Simulation summary

Task: estimate the r²SCAN result for AsLa8Si5 in I-4, no. 82.
Answer: reflectance at 450 nm 43 %, reflectance at 550 nm 43 %, reflectance at 633 nm 43 % and reflectance at 650 nm 43 %

Task: estimate the r²SCAN result for Al7Ga4Sr3 in C2/m, no. 12.
Answer: elastic constant C44 49.2 GPa, elastic constant C55 37.3 GPa, elastic constant C66 42.3 GPa, elastic constant C15 2.1 GPa, elastic constant C25 1.3 GPa and elastic constant C35 -2.1 GPa